Computed values

- CaPd₄Ga₂Al [R3̄m], (101̄0) slab, 3.7 Å thick film: r²SCAN (remark: doubtful) electronic density of states near the Fermi level (within about 0.2 eV) 0.358 states/eV per atom
- Rh₅Al, (101) thin film, ~11 Å thick ({331} of the parent cubic lattice): mBEEF electronic density of states near the Fermi level (within about 0.2 eV) 1.140 states/eV per atom
- Ti₄MoCo₃ [P4/mmm], (110) slab, 10.7 Å thick film: HSE12 electronic density of states near the Fermi level (within about 0.2 eV) 0.353 states/eV per atom
- Sr₂CaMg₃, (110) thin film, ~9 Å thick, indexed on the ordered crystal's axes, outermost Ca replaced by Na: PBEsol electronic density of states near the Fermi level (within about 0.2 eV) 0.909 states/eV per atom
- Pt3GeBi5, (10-10) film, about 11 Å thick (on the ordered crystal's own axes), with As for the outermost Bi: PBEsol electronic density of states near the Fermi level (within about 0.2 eV) 0.527 states/eV per atom
- CuZn₂Al [I4/mmm], (100) slab, 7.5 Å thick film: HSE06 (remark: doubtful) electronic density of states near the Fermi level (within about 0.2 eV) 0.410 states/eV per atom
- PdV2S2Se4 [C2/m], sheet, 2 layers: rVV10 electronic density of states near the Fermi level (within about 0.2 eV) 0.287 states/eV per atom
- Co₃Ni [Pmmn], (100) slab, 11.9 Å thick film: r²SCAN electronic density of states near the Fermi level (within about 0.2 eV) 0.742 states/eV per atom, electron spin polarization in an energy window around EF -60.08 %, maximum local spin moment 1.987 μ_B